First-principles data

At the ωB97M-V//r2SCAN+rVV10 level, the reaction O-H* + HfCl4 → O-HfCl3* + HCl (first ligand exchange) on Si(100)-(2×1), with one OH and one H on each dimer, and every OH on the same side of the row (1.18 nm² cell) (remark: not checked against measurements) shows an adsorption energy before reaction (negative if bound) of -1.45 eV, a reaction energy (from the separated reactants to the separated products) of -0.59 eV, a reaction energy (from the separated reactants to the adsorbed products, before desorption) of -0.84 eV and a desorption energy of the gaseous product of 0.25 eV. At the HSE06-D3(BJ)//r2SCAN+rVV10 with a ωB97M-V cluster correction level, the etch step (*O)2Si(OH)2 + HCOOH(g) → (*O)Si(OCHO)(OH)2 + *OH (HCOOH breaking the Si-O back bond; once the site has reacted with 1 H2O) on α-cristobalite SiO2(101) with 4.9 single silanols per nm² (1.63 nm² cell) (remark: not checked against measurements) shows an adsorption energy before reaction (negative if bound) of -0.83 eV and a reaction energy (from the separated reactants to the product) of 0.02 eV. According to HSE06-D3(BJ)//r2SCAN+rVV10, the etch step (*Si)Si(OH)3 + H2O(g) → *SiH + Si(OH)4(g) (H2O breaking the last Si-Si back bond; once the site has reacted with 2 H2O) on (100) surface of Si$_{0.5}$Ge$_{0.5}$ in the 2×1 reconstruction with one H at each end of every dimer (Si–O = 1.63/1.64/1.65 Å and Si–Si = 2.36 Å at the reacting Si before scission of its 2.36 Å bond, 1.22 nm² supercell) (remark: not checked against measurements; one random arrangement of the alloy) has an adsorption energy before reaction (negative if bound) of -0.43 eV.